Relaxed structures from a DFT study of Si on Al's site at the As core of the 30° Shockley partial in AlAs (F-43m)

They can include metastable forms and reference structures, such as a clean host or a free molecule. Learned potentials proposed many of the starting structures, and made any amorphous part.

The defect in the dipole's cell (Al287As288Si, net moment 1 μB), relaxed in r2SCAN:
576
Lattice="21.4726 -19.6914 0.9582 20.3661 19.6914 -0.876 0 0 16.0645" pbc="T T T"
As 12.515 9.418 -0.378
Al 14.852 10.23 -0.255
Al 28.769 10.229 -0.312
As 17.216 6.141 -0.207
As 24.186 6.131 -0.176
Al 26.498 6.944 -0.231
Al 19.542 6.953 -0.173
As 19.518 9.412 -0.186
As 26.465 9.403 -0.234
Al 21.839 10.228 -0.181
As 14.88 12.694 -0.228
Al 17.213 13.511 -0.152
Al 24.163 13.509 -0.177
Al 24.257 3.674 -0.121
As 21.848 12.689 -0.143
As 17.281 15.97 -0.062
As 24.218 15.969 -0.085
Al 15.198 0.411 0.034
Al 22.069 0.399 0.025
Al 19.614 16.806 -0.038
As 12.931 -0.432 0.091
Al 26.908 -2.863 0.221
Al 12.987 -2.878 0.292
As 29.343 -6.952 0.381
As 31.693 -3.598 0.369
Al 10.724 -6.273 0.495
Al 31.672 -6.082 0.472
As 10.702 -3.828 0.537
As 8.399 -7.016 0.589
Al 6.149 -2.856 0.697
Al 34.048 -2.82 0.827
As 6.215 -0.4 0.887
Al 3.952 0.438 0.96
As 41.275 -0.422 1.07
Al 38.976 0.411 1.133
As 34.211 -0.376 1.227
As 4.24 2.886 1.21
Al 6.603 3.674 1.279
As 6.657 6.139 1.377
Al 34.545 3.748 1.477
As 34.586 6.198 1.513
Al 9.002 6.932 1.55
As 32.237 3.02 1.635
Al 11.348 10.266 1.607
As 11.408 2.777 1.667
As 13.697 6.12 1.706
Al 29.955 7.003 1.658
As 29.939 9.451 1.677
Al 13.739 3.654 1.779
Al 27.723 3.679 1.827
As 20.71 6.136 1.841
As 27.662 6.142 1.77
Al 16.03 6.945 1.787
Al 23.028 6.952 1.832
As 16.021 9.408 1.765
As 23.001 9.413 1.823
Al 18.35 10.227 1.819
Al 25.316 10.226 1.783
As 25.316 12.693 1.818
As 30.08 -0.431 1.917
As 18.457 2.863 1.888
As 25.42 2.857 1.892
Al 20.776 3.678 1.9
As 18.369 12.688 1.857
Al 20.693 13.511 1.874
Al 23.07 16.812 1.936
As 9.531 -0.677 2.025
As 23.255 -0.423 2.034
Al 18.605 0.41 2.044
Al 25.561 0.4 2.001
As 20.752 15.971 1.961
As 16.3 -0.413 2.086
Al 11.727 0.349 2.071
As 18.759 -16.817 2.21
Al 21.074 -15.986 2.172
As 21.144 -13.526 2.248
Al 21.141 -6.149 2.247
As 21.078 -3.692 2.175
Al 16.438 -2.868 2.2
Al 23.396 -2.877 2.18
Al 16.528 -12.691 2.308
Al 23.467 -12.706 2.256
As 16.533 -10.235 2.331
As 23.492 -10.245 2.282
Al 18.847 -9.422 2.285
Al 25.82 -9.432 2.325
As 18.824 -6.964 2.265
As 25.813 -6.971 2.294
Al 14.187 -6.164 2.345
As 14.136 -3.704 2.29
As 28.098 -3.69 2.269
Al 30.422 -2.832 2.305
Al 32.212 0.668 2.302
Al 28.141 -6.148 2.364
As 30.497 -10.28 2.466
Al 11.897 -9.462 2.461
As 11.888 -7.011 2.49
As 32.842 -6.946 2.512
Si 9.559 -2.958 2.468
Al 7.269 -6.218 2.617
Al 35.186 -6.158 2.727
As 7.316 -3.737 2.673
As 35.243 -3.697 2.815
Al 37.597 -2.886 2.911
Al 7.493 0.378 2.885
As 2.847 -0.417 2.972
Al 0.553 0.42 3.032
As 37.817 -0.431 3.118
Al 35.516 0.372 3.217
As 7.808 2.815 3.285
As 35.665 2.855 3.446
Al 33.433 6.992 3.541
Al 10.175 3.584 3.606
As 10.179 6.071 3.588
As 12.514 9.414 3.638
Al 31.143 3.821 3.676
As 31.103 6.256 3.663
Al 12.508 6.936 3.69
Al 28.779 10.231 3.702
As 14.942 2.855 3.826
As 28.888 2.858 3.824
As 17.211 6.133 3.809
As 24.191 6.135 3.837
Al 19.538 6.949 3.842
Al 26.502 6.954 3.782
As 19.517 9.409 3.829
As 26.47 9.413 3.782
Al 14.848 10.233 3.761
Al 21.839 10.227 3.835
As 14.871 12.699 3.789
Al 24.168 13.509 3.843
As 21.947 2.857 3.916
Al 17.273 3.676 3.877
Al 24.256 3.676 3.892
As 21.852 12.689 3.87
Al 17.205 13.511 3.866
As 24.234 15.973 3.908
As 19.793 -0.419 4.045
As 26.689 -0.423 4.043
Al 22.093 0.402 4.029
Al 28.993 0.379 3.962
As 17.263 15.971 3.962
Al 19.594 16.805 3.98
Al 15.103 0.409 4.074
As 22.222 -16.81 4.174
Al 17.6 -15.996 4.232
Al 24.553 -15.981 4.181
As 17.603 -3.697 4.205
As 24.575 -3.698 4.21
Al 19.911 -2.874 4.174
Al 26.898 -2.87 4.244
As 12.778 -0.423 4.185
As 17.669 -13.53 4.301
As 24.628 -13.521 4.267
Al 19.984 -12.707 4.263
Al 26.963 -12.709 4.33
As 20.002 -10.245 4.29
As 26.997 -10.243 4.346
Al 22.323 -9.427 4.286
As 15.356 -6.976 4.337
As 22.307 -6.968 4.264
Al 17.665 -6.153 4.274
Al 24.632 -6.155 4.289
Al 12.972 -2.867 4.279
As 13.071 -10.255 4.441
Al 15.377 -9.431 4.35
Al 29.333 -9.425 4.449
As 29.346 -6.948 4.397
As 31.707 -3.589 4.38
Al 10.695 -6.196 4.481
Al 31.677 -6.078 4.486
As 10.646 -3.69 4.469
As 8.396 -7.005 4.619
Al 6.183 -2.881 4.755
Al 34.085 -2.851 4.829
As 6.359 -0.427 4.903
Al 32.281 0.666 4.89
Al 4.043 0.424 4.973
As 41.215 -0.422 5.096
Al 38.918 0.413 5.168
As 4.257 2.878 5.223
As 34.42 -0.443 5.261
Al 6.609 3.678 5.282
As 6.661 6.142 5.382
Al 34.568 3.751 5.478
As 34.595 6.2 5.531
Al 9.004 6.935 5.56
Al 11.347 10.267 5.621
As 11.393 2.789 5.701
As 32.28 2.998 5.655
As 13.694 6.12 5.725
Al 29.95 7.011 5.688
As 29.937 9.456 5.7
Al 13.739 3.653 5.805
Al 27.714 3.684 5.816
As 27.658 6.145 5.783
Al 16.03 6.945 5.803
Al 23.026 6.944 5.846
As 16.02 9.407 5.778
As 22.992 9.402 5.839
Al 18.35 10.225 5.834
Al 25.306 10.21 5.802
As 25.295 12.666 5.84
As 18.464 2.861 5.9
As 25.412 2.858 5.904
Al 20.781 3.676 5.915
As 20.709 6.133 5.856
As 18.369 12.685 5.868
Al 20.692 13.509 5.886
Al 23.072 16.81 5.939
As 16.337 -0.424 6.05
As 30.275 -0.364 5.96
Al 18.631 0.408 6.033
Al 25.53 0.4 6.031
As 20.753 15.969 5.964
As 23.233 -0.426 6.06
As 18.744 -16.815 6.228
Al 21.062 -15.984 6.19
As 21.075 -3.694 6.197
Al 16.432 -2.878 6.198
Al 23.392 -2.879 6.199
As 21.139 -13.523 6.265
Al 16.534 -12.689 6.324
Al 23.462 -12.699 6.273
As 23.492 -10.238 6.298
Al 18.847 -9.421 6.303
Al 25.822 -9.424 6.343
As 18.822 -6.964 6.286
As 25.821 -6.961 6.311
Al 14.19 -6.176 6.345
Al 21.139 -6.15 6.266
As 14.126 -3.72 6.271
As 28.123 -3.668 6.282
Al 30.452 -2.795 6.317
Al 11.653 0.388 6.25
As 16.534 -10.233 6.352
Al 11.896 -9.464 6.449
As 11.887 -7.013 6.446
Al 28.152 -6.132 6.38
As 30.498 -10.278 6.48
As 32.838 -6.945 6.528
Al 9.521 -2.994 6.627
Al 7.236 -6.226 6.652
As 7.232 -3.78 6.738
Al 35.181 -6.157 6.753
As 35.228 -3.696 6.857
Al 37.58 -2.878 6.938
As 2.846 -0.415 6.946
Al 0.553 0.422 7.015
Al 7.355 0.449 7.003
As 37.764 -0.419 7.174
As 9.535 -0.595 7.255
Al 35.464 0.435 7.305
As 7.777 2.867 7.316
As 35.662 2.894 7.476
Al 10.168 3.611 7.635
As 10.174 6.09 7.607
Al 33.427 6.998 7.555
Al 31.121 3.757 7.667
As 31.112 6.208 7.67
Al 12.508 6.945 7.707
As 12.514 9.42 7.653
Al 28.769 10.23 7.723
As 14.968 2.86 7.838
As 28.853 2.883 7.83
As 17.218 6.142 7.824
Al 26.499 6.943 7.801
As 19.515 9.41 7.845
As 26.466 9.4 7.8
Al 14.852 10.231 7.777
As 14.879 12.694 7.803
Al 29.027 0.432 7.913
As 21.947 2.855 7.935
Al 17.288 3.687 7.889
Al 24.258 3.673 7.911
As 24.187 6.13 7.855
Al 19.543 6.952 7.858
Al 21.835 10.223 7.851
As 21.836 12.682 7.888
Al 17.211 13.51 7.879
Al 24.149 13.499 7.861
As 24.174 15.958 7.937
As 26.725 -0.413 8.031
As 17.277 15.969 7.968
Al 19.609 16.806 7.992
As 12.995 -0.461 8.132
As 19.77 -0.418 8.07
Al 15.241 0.417 8.059
Al 22.075 0.399 8.056
As 22.224 -16.809 8.184
Al 24.555 -15.98 8.193
As 17.586 -3.693 8.22
As 24.581 -3.691 8.225
Al 19.899 -2.873 8.19
Al 17.605 -15.987 8.257
As 17.67 -13.523 8.322
As 24.628 -13.521 8.277
Al 19.984 -12.703 8.283
Al 26.965 -12.717 8.344
As 20.004 -10.241 8.308
Al 22.325 -9.424 8.304
As 22.31 -6.965 8.281
Al 17.654 -6.151 8.291
Al 24.635 -6.15 8.304
Al 13.016 -2.921 8.305
Al 26.907 -2.863 8.253
As 26.997 -10.249 8.361
Al 15.366 -9.428 8.368
As 15.341 -6.971 8.356
As 29.343 -6.951 8.413
As 31.693 -3.597 8.401
As 13.052 -10.238 8.457
Al 29.331 -9.427 8.464
Al 10.744 -6.31 8.497
Al 31.672 -6.082 8.504
As 10.779 -3.897 8.48
As 8.404 -7.018 8.633
Al 6.104 -2.895 8.761
Al 34.049 -2.82 8.859
As 6.149 -0.426 8.922
Al 3.907 0.447 9.006
As 41.262 -0.423 9.105
Al 38.967 0.412 9.165
As 4.235 2.89 9.246
As 34.212 -0.376 9.26
Al 6.597 3.689 9.32
As 6.654 6.15 9.41
Al 34.544 3.751 9.512
As 34.583 6.203 9.55
Al 9.001 6.94 9.583
Al 11.348 10.269 9.639
As 11.444 2.822 9.691
As 32.237 3.021 9.668
As 13.709 6.142 9.737
Al 29.954 7.003 9.691
As 29.939 9.449 9.711
As 9.602 -0.618 9.8
Al 13.768 3.682 9.811
As 27.662 6.141 9.803
Al 16.041 6.957 9.82
As 16.024 9.416 9.797
Al 25.308 10.217 9.816
As 25.301 12.673 9.849
As 30.08 -0.43 9.95
As 18.462 2.863 9.919
As 25.419 2.857 9.924
Al 20.779 3.678 9.932
Al 27.723 3.679 9.86
As 20.709 6.134 9.873
Al 23.026 6.947 9.864
As 22.994 9.405 9.855
Al 18.352 10.23 9.852
As 18.366 12.69 9.889
Al 20.689 13.509 9.907
Al 25.561 0.4 10.035
As 20.74 15.969 9.994
Al 23.055 16.806 9.972
As 16.326 -0.416 10.11
As 23.255 -0.423 10.069
Al 11.796 0.405 10.06
Al 18.622 0.411 10.074
As 18.756 -16.816 10.243
Al 21.07 -15.984 10.206
As 21.073 -3.691 10.21
Al 16.441 -2.873 10.232
Al 23.393 -2.877 10.213
As 21.142 -13.524 10.281
Al 16.526 -12.689 10.343
Al 23.465 -12.704 10.29
As 23.491 -10.244 10.315
Al 18.844 -9.42 10.319
As 18.82 -6.962 10.3
As 25.812 -6.97 10.327
Al 21.138 -6.148 10.281
As 14.145 -3.714 10.326
As 28.098 -3.69 10.302
Al 30.422 -2.831 10.337
Al 32.212 0.668 10.335
As 16.529 -10.232 10.367
Al 25.82 -9.431 10.358
Al 14.186 -6.17 10.377
Al 28.141 -6.148 10.397
Al 9.573 -3.021 10.43
As 30.497 -10.273 10.498
Al 11.896 -9.461 10.494
As 11.888 -7.016 10.52
As 32.842 -6.944 10.544
Al 7.241 -6.205 10.652
As 7.261 -3.755 10.711
Al 35.187 -6.157 10.76
As 35.244 -3.697 10.848
Al 7.504 0.408 10.811
Al 37.599 -2.885 10.945
As 2.821 -0.421 11.01
Al 0.536 0.422 11.068
As 37.815 -0.43 11.154
Al 35.514 0.372 11.251
As 7.825 2.824 11.308
As 35.664 2.856 11.479
Al 10.196 3.601 11.635
As 10.184 6.084 11.617
Al 33.43 7.004 11.579
Al 31.143 3.823 11.709
As 31.102 6.258 11.697
Al 12.514 6.946 11.723
As 12.516 9.421 11.67
Al 28.778 10.242 11.733
As 17.216 6.138 11.842
Al 26.502 6.955 11.815
As 26.471 9.412 11.813
Al 14.851 10.237 11.795
As 14.873 12.703 11.823
As 14.954 2.863 11.856
As 28.888 2.859 11.857
Al 17.282 3.68 11.909
Al 24.255 3.675 11.925
As 24.191 6.134 11.87
Al 19.541 6.951 11.875
As 19.518 9.41 11.861
Al 21.839 10.227 11.867
As 21.849 12.688 11.903
Al 17.207 13.513 11.901
Al 24.164 13.511 11.872
As 24.219 15.974 11.948
Al 28.993 0.38 11.995
As 21.947 2.857 11.95
As 17.266 15.973 11.997
Al 19.599 16.805 12.019
As 19.792 -0.418 12.085
As 26.689 -0.422 12.076
Al 15.121 0.414 12.082
Al 22.092 0.402 12.065
As 22.219 -16.808 12.207
Al 24.549 -15.979 12.218
As 17.596 -3.693 12.247
As 24.574 -3.697 12.242
Al 19.906 -2.873 12.211
As 12.812 -0.432 12.155
Al 17.599 -15.994 12.266
As 17.668 -13.528 12.335
As 24.626 -13.519 12.3
Al 19.983 -12.705 12.297
As 20.001 -10.243 12.323
Al 22.322 -9.426 12.32
As 22.306 -6.967 12.297
Al 24.632 -6.155 12.322
Al 17.659 -6.149 12.31
Al 12.965 -2.886 12.317
Al 26.897 -2.87 12.277
Al 26.961 -12.707 12.367
As 26.997 -10.241 12.38
Al 15.373 -9.425 12.388
As 15.349 -6.97 12.378
As 29.347 -6.947 12.429
As 31.708 -3.589 12.413
As 13.064 -10.24 12.485
Al 29.333 -9.424 12.484
Al 10.7 -6.17 12.512
Al 31.677 -6.077 12.519
As 10.67 -3.702 12.518
As 8.399 -6.998 12.642
Al 6.168 -2.884 12.757
Al 34.086 -2.851 12.862
As 6.388 -0.421 12.866
Al 32.281 0.666 12.924
Al 4.067 0.419 12.977
As 41.214 -0.422 13.137
Al 38.917 0.413 13.204
As 4.262 2.875 13.249
As 34.42 -0.443 13.295
Al 6.617 3.671 13.312
As 6.665 6.138 13.413
Al 34.567 3.754 13.51
As 34.594 6.203 13.563
Al 9.007 6.933 13.595
As 11.416 2.815 13.717
As 32.279 2.998 13.688
Al 29.95 7.016 13.721
As 29.937 9.462 13.731
Al 11.348 10.268 13.655
Al 13.749 3.669 13.833
Al 27.714 3.685 13.849
As 13.703 6.132 13.756
As 27.659 6.148 13.816
Al 16.036 6.952 13.835
As 16.024 9.413 13.811
Al 25.307 10.214 13.831
As 18.461 2.862 13.935
As 25.412 2.859 13.938
Al 20.779 3.676 13.949
As 20.709 6.133 13.889
Al 23.026 6.946 13.878
As 22.994 9.404 13.871
Al 18.354 10.229 13.867
As 18.374 12.689 13.902
As 25.299 12.67 13.868
Al 20.698 13.512 13.92
As 30.275 -0.364 13.993
As 20.764 15.972 14.005
Al 23.087 16.812 13.981
As 16.318 -0.417 14.088
As 23.232 -0.425 14.096
Al 18.617 0.408 14.07
Al 25.529 0.401 14.065
Al 21.063 -15.985 14.224
As 21.075 -3.693 14.231
Al 16.422 -2.871 14.244
Al 23.392 -2.878 14.232
Al 11.665 0.398 14.167
As 18.744 -16.816 14.26
As 21.139 -13.523 14.298
Al 23.462 -12.699 14.307
As 23.493 -10.238 14.331
Al 18.847 -9.419 14.337
As 18.821 -6.962 14.32
As 25.821 -6.961 14.344
Al 21.138 -6.149 14.3
As 14.113 -3.705 14.33
As 28.123 -3.668 14.314
Al 30.452 -2.795 14.35
Al 16.533 -12.687 14.357
As 16.533 -10.231 14.386
Al 25.823 -9.424 14.377
Al 14.181 -6.16 14.387
Al 28.152 -6.133 14.413
As 30.499 -10.279 14.513
Al 11.889 -9.436 14.495
As 11.872 -6.978 14.502
As 32.839 -6.944 14.561
Al 9.534 -2.963 14.605
Al 7.237 -6.21 14.668
As 7.245 -3.765 14.746
Al 35.182 -6.156 14.787
As 35.23 -3.695 14.89
As 9.592 -0.581 14.919
Al 37.582 -2.878 14.973
As 2.875 -0.413 14.968
Al 0.575 0.42 15.046
Al 7.424 0.426 14.98
As 37.766 -0.419 15.21
Al 35.465 0.434 15.338
As 7.786 2.853 15.339
As 35.664 2.893 15.506
As 10.177 6.079 15.639
Al 33.427 7 15.587
Al 10.168 3.594 15.658
Al 31.121 3.758 15.699
As 31.112 6.21 15.701
Al 12.507 6.941 15.74
Al 29.028 0.433 15.945
As 14.959 2.857 15.872
As 28.853 2.883 15.862
Al 17.28 3.685 15.924
As 21.945 2.856 15.969
As 19.76 -0.416 16.106
As 26.726 -0.413 16.063
As 22.23 -16.811 16.214
Al 24.562 -15.984 16.221
Al 19.9 -2.871 16.224
Al 17.607 -15.988 16.289
As 24.631 -13.524 16.308
Al 19.986 -12.704 16.315
As 20.006 -10.243 16.339
Al 22.326 -9.425 16.336
As 22.312 -6.965 16.312
Al 17.653 -6.147 16.325
Al 24.637 -6.15 16.336
As 17.588 -3.69 16.257
As 24.583 -3.691 16.256
As 17.671 -13.524 16.352
Al 26.969 -12.722 16.376
As 26.999 -10.253 16.393
Al 15.366 -9.425 16.402
As 15.34 -6.966 16.391
As 13.052 -10.234 16.49
Al 29.332 -9.429 16.497
